{"compound": "amorphous indium zinc oxide (In:Zn = 2:1 in atomic ratio) with interstitial oxygen", "system": "site that forms a peroxide in charge state 0, with one O bonded to Zn at 2.08 Å and In at 2.18 and 2.44 Å and the other to In at 2.26 and 2.27 Å, EF at the CBM, referenced to ½O2", "method": "HISS", "remark": "a learned potential made the glass; not checked against measurements, and a related check on crystals missed; a single hole may be bound too weakly; one site in one model; includes a lasting rearrangement of the glass", "E_form, charge state -1 [eV]": 0.61}
{"compound": "low-density amorphous structure of InGaZnO4 at 5.24 grams per cubic centimetre", "system": "O atom (neighbours Ga at 1.91 Å (which has 4 O), Zn at 1.92 Å (4 O), Ga at 1.94 Å (4 O), Zn at 2.43 Å (4 O); 2.71 Å from the defect) at an O vacancy (charge +2; the missing O was bonded to 2 In and 2 Zn; nearest metals In at 2.0 Å, Zn at 2.2 Å, Zn at 2.3 Å, Ga at 3.4 Å and Ga at 3.8 Å), smeared by 1 eV, energy axis anchored to the peak position measured for ZnO", "method": "r²SCAN with half a core hole", "remark": "not checked against measurements; a learned potential made the glass; includes a lasting rearrangement of the glass", "O K-edge XAS peak cross-section (1st of 4 peaks) [Mb]": 1.66, "peak absorption cross section at the oxygen K edge (2nd peak out of 4) [Mb]": 0.69, "σ_peak (O K-edge XAS, peak 3 of 4) [Mb]": 0.69, "maximum cross-section of the 4th of 4 peaks in the O K-edge absorption spectrum [Mb]": 0.61}
{"compound": "gas-phase dissociation RuCp(SiH3)(CO) → Ru(SiH3)(CO) + Cp", "method": "PBE0-D3(BJ)//ωB97X-D3(BJ)", "remark": "not checked against measurements", "bond cleavage energy at 0 K [eV]": 4.16}
{"compound": "reaction HI* + O* → OH* + I* on Si-terminated hexagonal MoSi2(10-11)", "method": "harmonic transition-state theory on RPBE//rev-vdW-DF2", "base-10 logarithm of the per-site forward rate constant in s⁻¹ at 200 °C and unit coverages": 10.8, "base-10 logarithm of the per-site forward rate constant in s⁻¹ at 300 °C and unit coverages": 11.1, "base-10 logarithm of the per-site forward rate constant in s⁻¹ at 400 °C and unit coverages": 11.2}
{"compound": "the first transition state in the aqueous cleavage of the Si-Ge bond of Si(GeH3)(OH)2-GeH3 (a cluster model of SiGe) by HF", "system": "3 further explicit waters, etchant at 1 mol/L, associative path; at this point: Si-F forms and 2 H transfers", "method": "ωB97M-V/SMD//B3LYP-D4", "WBI of the Si–Ge bond to the leaving group": 0.90, "IAO atomic charge at the Si centre [e]": 1.19, "IAO charge on the leaving Ge [e]": 0.15, "Wiberg bond index of the forming Si–F bond": 0.28}
{"compound": "amorphous SiO2 with 4.1 OH per nm²", "system": "reaction O-H* + MoO2Br2 → O-MoO2Br* + HBr at a full inhibitor layer of acetic acid (bound by AcOH + OH* → C2H3O2* + H2O; 3.4 per nm²), 1.45 nm² cell, gas at 10 Pa", "method": "transition-state theory on rev-vdW-DF2//r²SCAN+rVV10", "remark": "not checked against measurements; one patch of a glass that a learned potential made; the slab has a lower form; with estimated vibrations", "Arrhenius Ea of the reaction from the adsorbed state at 400 °C [eV]": 1.49, "log10 of the rate constant from the adsorbed state in s⁻¹ at 400 °C": 2.1, "log10(k_rev/s⁻¹) at 400 °C": 4.7, "Arrhenius activation energy for desorption of the gaseous product at 400 °C [eV]": 0.23, "log10 of the desorption rate constant of the gaseous product in s⁻¹ at 400 °C": 13.0, "lg of the reactive collision probability at the surface at 400 °C": -11.0}
{"compound": "hydroxylated monoclinic ZrO2(-111), with 4.5 bridging OH per nm²", "system": "tetrakis(dimethylamido)hafnium adsorbed on a full inhibitor layer of butylphosphonic acid (bound by BuPO3H2 + OH* → PC4H10O3* + H2O; 4.5 per nm²), less one molecule per cell,, 1.33 nm² cell", "method": "ωB97M-V//r²SCAN+rVV10", "remark": "not checked against measurements; the reference layer relaxed to a lower form", "molecular adsorption energy (negative if bound) [eV]": -0.92}
{"compound": "hydrogen interstitial defect in amorphous In-Ga-Zn oxide of metal composition In:Ga:Zn = 2:3:1", "system": "simulation cell of 174 atoms, sample ID 7, Fermi level at the conduction band bottom, energies vs. ½H2", "method": "HSE", "remark": "a learned potential made the glass; the activation energy is too high, to judge by measurements", "E_f + Em (lowest formation energy, long-range migration barrier), q = +1 [eV]": 0.34}
{"compound": "CO* dissociation to C* and O* on Ru(10-15) at a precoverage of 8.9 CO nm⁻²", "system": "cell cross-section 1.35 nm^2", "method": "harmonic transition-state theory on r²SCAN+rVV10//rev-vdW-DF2", "remark": "the same calculation in rev-vdW-DF2 missed its lab check on clean surfaces' barriers; the layer rearranges into a higher form than its reference, and a lower one may exist; the search may have missed a lower arrangement of the layer; any barrier to entering the layer is left out", "log10 of the reactive sticking coefficient at 300 °C, neglecting site blocking by the layer": 0.0}
{"compound": "single Li atom on freestanding 1H-WS2 monolayer with two adjacent S column vacancies (four S atoms missing)", "method": "RPBE on r²SCAN+rVV10 geometries", "remark": "the same calculation in r2SCAN+rVV10 missed its lab check", "E_bind at the most favourable binding site, free-atom reference, positive when bound [eV]": 2.33, "energy of the most strongly bound site measured from the adatom state on the pristine sheet [eV]": -1.39}
{"compound": "Zr2SnC MAX phase", "system": "r2SCAN-relaxed structure", "method": "r²SCAN + spin-orbit coupling + Boltzmann transport with a constant mean free path", "remark": "the same calculation in r2SCAN missed its lab check; a component's sign depends on the scattering that is assumed", "initial slope dρ_H/dB of the ordinary Hall resistivity for B ∥ a at 295 K (negative if electron-like) [×10⁻¹⁰ m³/C]": -2.29, "ordinary Hall coefficient R0 in the low-field limit (T = 295 K, H ∥ c, negative for electrons) [×10⁻¹⁰ m³/C]": -1.50, "direction-averaged ordinary low-field Hall coefficient RH at 295 K (negative for electrons) [×10⁻¹⁰ m³/C]": -2.03}
{"compound": "PhSH adsorbed on 4H-SiC(0001), with one OH on each top Si atom", "system": "coverage 1.02 × 10¹⁴ cm⁻², molecular state", "method": "HSE06-D3//r²SCAN+rVV10", "remark": "not checked against measurements; an idealized termination", "adsorption energy E_ads (negative = exothermic) [eV]": -0.63}
{"compound": "Ti(C6H6)2 on Si-precovered (15.4 nm⁻²), Si-terminated C54-TiSi2(111)", "system": "cell cross-section 1.82 nm^2", "method": "RPBE//rev-vdW-DF2", "remark": "the same calculation in rev-vdW-DF2 missed its lab check on clean surfaces; the surface itself rearranges; the layer is metastable", "E_ads (negative if bound) [eV]": -0.05, "adsorption energy difference from the bare surface (positive if weaker) [eV]": -0.29}
{"compound": "H at the Σ5 (310)[001] symmetric tilt boundary in body-centred cubic Mo", "system": "interstitial dopant, areal concentration 1.27×10¹⁸ m⁻²", "method": "LAK + Landauer transport", "remark": "the same calculation in r2SCAN missed its lab check on pure metals' clean boundaries", "increase in resistance-area product over the clean boundary [fΩ m²]": 0.027, "Sharvin-corrected specific resistance [fΩ m²]": 0.730, "mean reflection coefficient for electrons [%]": 46.3, "conductance per area from the Landauer formula [×10¹⁵ S/m²]": 0.6351}
{"compound": "gas-phase dissociative ionization e⁻ + TiCl4(NCMe) → TiCl4⁺ + MeCN + 2 e⁻", "system": "NCMe: acetonitrile", "method": "r²SCAN-D4//ωB97X-D3(BJ)", "remark": "not checked against measurements", "thermochemical reaction threshold ΔE(0 K) [eV]": 11.50}
{"compound": "aqueous Ga(OH)2(H2O)-SbH2 + H3PO4 reaction (Ga–Sb cleavage, GaSb cluster model)", "system": "3 extra explicit H2O, [etchant] = 1 M, incoming ligand coordinates to the metal first", "method": "ωB97M-V/SMD//B3LYP-D4", "remark": "this method missed its lab check; includes the metal's uptake of water; the metal may hold too few waters", "ΔE_elec of the product complex vs. separated reactants [kJ mol⁻¹]": -68.0}
{"compound": "free-standing Al2O3(001) (θ parent phase, C2/m, thickness of 6 cation layers)", "system": "planes indexed in a 11.8 Å × 2.9 Å × 5.6 Å cell, no surface passivation, after in-plane cell relaxation, using pre-relaxation areas", "method": "HSE06 on r²SCAN+rVV10 geometries", "remark": "not checked against measurements; the film left that phase as it relaxed, and what it became depends on the search; the k-mesh can miss a band edge", "ionisation energy (mean of both faces) [eV]": 8.05, "electron affinity referenced to the mean vacuum level of the two surfaces [eV]": 3.06, "computed E_gap (counting any surface states) [eV]": 5.0}
{"compound": "N vacancy near the interface of Si3N4 on the polar faces of GaN", "system": "N-face (000-1) GaN/a-Si3N4 interface 2, site 5.3 Å into the Si3N4, bonded to 3 Si", "method": "HSE", "remark": "one site in one model; this method missed its lab check", "isotropic HFCC (29Si) of the atom with the largest spin population, charge state +2 [MHz]": -802.0}
{"compound": "the gas-phase reaction Zr(NiPr2)(OMe)3 → ZrH(OMe)3 + iPrN=CMe2", "method": "transition-state theory on r²SCAN-D4//PBE0-D3(BJ)", "remark": "not checked against measurements; the saddle lies below the separated products", "log10 of the high-pressure-limit rate constant in s⁻¹ at 200 °C": -4.1, "log10 of the high-pressure-limit rate constant in s⁻¹ at 300 °C": -1.2, "log10 of the high-pressure-limit rate constant in s⁻¹ at 400 °C": 0.9}
{"compound": "gas-phase reaction Hf(OMe)4 + H2S → Hf(OMe)3(SH) + MeOH", "method": "PBE0-D3(BJ)", "magnitude of the imaginary frequency at the transition state [1/cm]": 780, "transition-state S-H bond length (bond being broken) [Å]": 1.566, "transition-state Hf-O bond length (bond being broken) [Å]": 2.077, "forming O-H bond length in the transition state [Å]": 1.283, "forming Hf-S bond length in the transition state [Å]": 2.883}
{"compound": "hafnon (HfSiO4)", "system": "vacant O site, charge +1, spin 1/2, about Cs symmetry, nucleus: Hf with 7 O at 2.06 to 2.22 Å, 3.12 Å from the atom with the most spin", "method": "DD-PBE0 on HSE06 geometries", "remark": "this charge is never the stable one", "Voronoi spin population of the atom [electrons]": 0.037}
{"compound": "P_Si substitutional defect at the (110) twin boundary of MnP-type NiSi", "system": "solute coverage 1.47 atoms/nm²", "method": "GGA-PBEsol", "remark": "not checked against measurements", "minimum E_seg with respect to an equivalent bulk NiSi site (negative if bound) [eV]": -0.07}
{"compound": "(100) silicon substrate, originally bare with buckled dimers in a p(2×2) pattern, that has taken up 1.7 × 10¹⁴ F atoms cm⁻²", "system": "recoil ejection of SiF from the surface, one run with SiF recoiling as a unit at an initial 8.285 eV along the outward normal, bound to the surface by 3 Si–Si bonds, its Si starting 1.51 Å below the uppermost atom, 1.18 nm² supercell at 0 K", "method": "r²SCAN molecular dynamics", "outward normal displacement Δz of SiF at 9.08 fs [Å]": 0.52, "outward normal displacement Δz of SiF at 19.01 fs [Å]": 1.02, "outward normal displacement Δz of SiF at 30.87 fs [Å]": 1.51, "outward normal displacement Δz of SiF at 45.36 fs [Å]": 2.03, "outward normal displacement Δz of SiF at 61.03 fs [Å]": 2.52, "outward normal displacement Δz of SiF at 80.77 fs [Å]": 3.05}
{"compound": "CFO(ads) → CO(ads) + F(ads) on the Rh(111) surface", "method": "RPBE//rev-vdW-DF2", "remark": "the saddle is mainly another motion than the bond's breaking", "barrier height from the adsorbed reactant to the transition state [eV]": 0.14}